Relaxed structures from a DFT study of these cases:
- cleavage on the (110) plane of TaAl3 (I4/mmm); D022 structure
- the (110) surface of TaAl3 (I4/mmm); D022 structure

They can include metastable forms, forms that only their symmetry keeps from distorting, and reference structures, such as a clean host or a free molecule. Many lattices were held, and may come from another functional. Learned potentials proposed many of the starting structures, and made any amorphous part.

A slab (18 Al and 6 Ta atoms), relaxed in r2SCAN with the first 8 atoms held:
24
Lattice="5.0389 0 0 2.1233 4.5697 0 0 0 27.4" pbc="T T F"
Al 0 0 11.671
Ta 3.581 2.285 11.671
Al 2.52 0 13.026
Al 1.062 2.285 13.026
Ta 0 0 14.381
Al 3.581 2.285 14.381
Al 2.52 0 15.736
Al 1.062 2.285 15.736
Al 2.126 4.566 6.161
Ta 3.584 2.281 6.386
Al 1.064 2.282 7.499
Al 4.644 4.567 7.499
Al 3.582 2.283 8.984
Ta 2.124 4.568 9.007
Al 1.062 2.284 10.283
Al 4.643 4.569 10.283
Al 5.039 0.001 17.096
Ta 3.581 2.286 17.098
Al 2.519 0.001 18.426
Al 6.1 2.286 18.426
Ta 5.038 0.002 19.806
Al 3.58 2.286 20.002
Al 2.519 0.002 21.042
Al 6.1 2.286 21.042

A slab (36 Al and 12 Ta atoms), relaxed in r2SCAN with the first 16 atoms held:
48
Lattice="2.9156 -4.5697 0 7.1621 4.5697 0 0 0 27.4" pbc="T T F"
Ta 1.458 -2.285 11.671
Al 0 0 11.671
Al 5.039 0 11.671
Ta 3.581 2.285 11.671
Al 3.977 -2.285 13.026
Al 2.519 0 13.026
Al 7.558 0 13.026
Al 6.1 2.285 13.026
Al 1.458 -2.285 14.381
Ta 0 0 14.381
Ta 5.039 0 14.381
Al 3.581 2.285 14.381
Al 3.977 -2.285 15.736
Al 2.519 0 15.736
Al 7.558 0 15.736
Al 6.1 2.285 15.736
Al 0 0 6.163
Al 5.039 0 6.163
Ta 1.458 -2.285 6.386
Ta 3.581 2.285 6.386
Al 3.977 -2.285 7.5
Al 2.519 0 7.5
Al 7.558 0 7.5
Al 6.1 2.285 7.5
Al 1.458 -2.285 8.985
Ta 0 0 9.009
Ta 5.039 0 9.009
Al 3.581 2.285 8.985
Al 3.977 -2.285 10.283
Al 2.519 0 10.283
Al 7.558 0 10.283
Al 6.1 2.285 10.283
Ta 1.458 -2.285 17.097
Al 0 0 17.096
Al 5.039 0 17.096
Ta 3.581 2.285 17.097
Al 3.977 -2.285 18.426
Al 2.519 0 18.426
Al 7.558 0 18.426
Al 6.1 2.285 18.426
Ta 0 0 19.806
Ta 5.039 0 19.806
Al 1.458 -2.285 20.001
Al 3.581 2.285 20.001
Al 3.977 -2.285 21.041
Al 2.519 0 21.041
Al 7.558 0 21.041
Al 6.1 2.285 21.041

A slab (36 Al and 12 Ta atoms), relaxed in r2SCAN with the first 12 atoms held:
48
Lattice="2.9156 -4.5697 0 7.1621 4.5697 0 0 0 28.8" pbc="T T F"
Al 1.459 -2.286 13.026
Ta 0.001 -0.002 13.026
Ta 5.04 -0.002 13.026
Al 3.582 2.283 13.026
Al 3.978 -2.286 14.381
Al 2.52 -0.002 14.381
Al 7.559 -0.002 14.381
Al 6.102 2.283 14.381
Ta 1.459 -2.286 15.736
Al 0.001 -0.002 15.736
Al 5.04 -0.002 15.736
Ta 3.582 2.283 15.736
Al 7.559 -0.002 6.418
Al 6.102 2.283 6.418
Al 1.54 -2.235 7.451
Al 3.501 2.232 7.451
Ta 5.128 0.054 7.689
Ta 7.075 4.512 7.689
Al 3.978 -2.286 8.793
Al 2.52 -0.002 8.793
Al 7.559 -0.002 9.034
Al 6.102 2.283 9.034
Ta 1.461 -2.285 10.329
Al 0.036 0.021 10.328
Al 5.004 -0.024 10.328
Ta 3.58 2.282 10.329
Al 3.978 -2.286 11.628
Al 2.52 -0.002 11.628
Al 7.559 -0.002 11.685
Al 6.102 2.283 11.685
Al 3.978 -2.286 17.077
Al 2.52 -0.002 17.077
Al 7.559 -0.002 17.134
Al 6.102 2.283 17.134
Ta 5.042 0 18.433
Al 3.618 2.306 18.434
Al 8.585 2.261 18.434
Ta 7.161 4.567 18.433
Al 3.978 -2.286 19.728
Al 2.52 -0.002 19.728
Al 7.559 -0.002 19.969
Al 6.102 2.283 19.969
Ta 1.547 -2.23 21.073
Ta 3.494 2.227 21.073
Al 5.121 0.05 21.31
Al 7.082 4.517 21.31
Al 3.978 -2.286 22.344
Al 2.52 -0.002 22.344
